DFT results

| Formula | System | Theory | Remark | Log10 of the reaction probability per collision from the gas (300 °C, if the layer doesn't block it) |
|---|---|---|---|---|
| the reaction Ru(EtCp)(dmpd)* → Ru(CH3C(CH2)CHC(CH2)CH2)(EtCp)* + H* on Ru(10-15) precovered with 5.9 CO per nm² | 1.69 nm² cell, dmpd: 2,4-dimethylpentadienyl | harmonic transition-state theory on r²SCAN+rVV10//rev-vdW-DF2 | the same calculation in rev-vdW-DF2 missed its lab check on clean surfaces' barriers; any barrier to entering the layer is left out; may be too fast, as any rise to the separated fragments isn't counted | 0.0 |
| loss of one H atom from adsorbed H2O to the Ir(211) surface, leaving OH* and H*, at a CH2CHCH2 precoverage of 1.8 per nm² | 1.09 nm² cell | harmonic transition-state theory on rev-vdW-DF2 | this method missed its lab check on clean surfaces' barriers; any barrier to entering the layer is left out | -1.2 |
| loss of one H atom from adsorbed (CH3)2NNH2 to the Mo(110) surface, leaving CH3N(CH2)NH2* and H*, at a CO precoverage of 10.7 per nm² | 1.12 nm² cell | harmonic transition-state theory on optB88-vdW//rev-vdW-DF2 | the same calculation in rev-vdW-DF2 missed its lab check on clean surfaces' barriers; the barrier may be too high, as the path starts above the reactants' lowest state; any barrier to entering the layer is left out; may be too fast, as any rise to the separated fragments isn't counted; further bonds break past the saddle | -6.1 |
| reaction Rh(CH2CHCHCH2)(Cp)* → Rh(CH2CHCHCH)(Cp)* + H* on Rh(111) precovered with 5.7 NH per nm² | 1.57 nm² cell | harmonic transition-state theory on rev-vdW-DF2 | this method missed its lab check on clean surfaces' barriers; may be too fast, as any rise to the separated fragments isn't counted | -2.7 |